Calculated properties

cation-codoped polar orthorhombic HfO2 containing Sc (12.5% of cation sites) and Mo (6.25% of cation sites), zero stress, single Hf26Sc4Mo2O64 SQS, single domain, axis 1 ∥ long axis, axis 3 ∥ P (fluorite reference) by r2SCAN+rVV10 => frozen-ion piezoelectric stress coefficient e33 0.61 C m⁻², internal-strain part of the piezoelectric stress constant e33 -2.24 C m⁻², C33 (clamped-ion) 451 GPa